DFT results

r²SCAN run on Ba₂BiO₄ [#139] finished: interband contribution to ε_2 at 0.5 eV = 0.00, interband contribution to ε_2 at 0.75 eV = 0.00, interband contribution to ε_2 at 1 eV = 0.00, interband contribution to ε_2 at 1.25 eV = 0.00, interband contribution to ε_2 at 1.5 eV = 0.00, interband contribution to ε_2 at 2 eV = 0.00
r²SCAN run on Y₆As₂TeS₃ [#12] finished: interband contribution to ε_2 at 3 eV = 4.5, interband contribution to ε_2 at 5 eV = 7.0